Simulation summary

Q: What does HSEsol give for Au8CuSn2 [C2/m]?
A: The calculated band gap is 0.0 eV.

Q: What does r2SCAN+rVV10 give for chromium cobalt telluride (Cr$_{3}$CoTe$_{8}$) [C2/m, monoclinic]?
A: The mean interlayer d-spacing is 6.006 angstrom.

Q: What does r²SCAN give for a neutral nickel-site vacancy in dinickel boride [Fm$\bar{3}$m, cubic] (24-atom cell, B-rich growth conditions)?
A: The E$_{f}$ is 1.3 eV.

Q: What does r²SCAN give for aluminum gallium selenide (Al$_{3}$GaSe$_{6}$) [Cm, monoclinic]?
A: The hole effective mass (harmonic mean over directions) is 0.570 m0 and the excess enthalpy over a mechanical mixture of I41md Ga$_{2}$Se$_{3}$ and I41md Al$_{2}$Se$_{3}$ is 1.484 meV/atom.